LiSmPd2P2 in P-3m1, -2.4% uniaxial strain along [1-100]; PBEsol+DMFT; max. long-lived d moment (PM state) 0.014 μ_B; largest instantaneous d-shell moment m_inst 0.761 μ_B; QP mass enhancement 1.018
ZrAuAl in Imma, orthorhombic, on the lattice of ZrCuAl; DFT-PBEsol; mean density of states in a window of roughly ±0.2 eV centred on EF 0.881 states/eV per atom
Ag3Cd2AsO6 in C2/m, monoclinic, +1.2% shear strain between [010] and [100]; hybrid DFT (HSE06); mean NN distance 1.984 angstrom; d_min(Cd–first shell) 2.292 angstrom; longest Cd–X distance (X = first-shell neighbor) 2.314 angstrom
niobium monocarbide in P-6m2, hexagonal, -0.8% uniaxial strain along [0001]; DFT (r2SCAN); calculated band gap Eg 0.00 eV [experimental value: unstrained NbC (phase not stated): band gap = 0 eV (a metal, no gap)]